Simulation summary

formula  symmetry  case  theory  electron work function [eV]
CrGeO4  I41md  (110) surface, 8.8 Å film  BEEF-vdW  6.98